Simulation summary

crystal	symmetry	method	r2SCAN gap with the coupling [eV]
Sn(NH3)2F4	#14	r2SCAN with spin–orbit coupling	5.98
Sr4Zr3O10	#139	r2SCAN with spin–orbit coupling	3.82
AgCu3O2	#166	r2SCAN with spin–orbit coupling	0.86
BaSc4Si5O17	#11	r2SCAN with spin–orbit coupling	5.01
RbNa2AsO4	I-42m	r2SCAN with spin–orbit coupling	4.33
IrAsP	P21	r2SCAN with spin–orbit coupling	0.79
Li2Pb2O3	#14	r2SCAN with spin–orbit coupling	2.29
Na2SnS2F2	#12	r2SCAN with spin–orbit coupling	2.20
MgICl	#12	r2SCAN with spin–orbit coupling	4.34
CsNO3	#144	r2SCAN with spin–orbit coupling	3.99
BiGaSe3	Ama2	r2SCAN with spin–orbit coupling	1.22
C24H20N2O12	#2	r2SCAN with spin–orbit coupling	2.84
C8H10Cu2I3NO2	#2	r2SCAN with spin–orbit coupling	0.27
InHfF5	#14	r2SCAN with spin–orbit coupling	3.50
C11H10N2O	Cc	r2SCAN with spin–orbit coupling	3.67
YCoS3	#62	r2SCAN with spin–orbit coupling	0.41
Cu2Ge3Te4	#12	r2SCAN with spin–orbit coupling	0.25
C3H2AgN3O2	#14	r2SCAN with spin–orbit coupling	1.52
Cu2MgO4	#141	r2SCAN with spin–orbit coupling	0.78
K3Bi3ZrS8	#166	r2SCAN with spin–orbit coupling	1.62
C4H12Cl4S2Zr	Cc	r2SCAN with spin–orbit coupling	3.44
Na2GeTeS4	#82	r2SCAN with spin–orbit coupling	1.95
Ag2GeTeO6	#163	r2SCAN with spin–orbit coupling	0.57
C7H6ClN3	#14	r2SCAN with spin–orbit coupling	3.10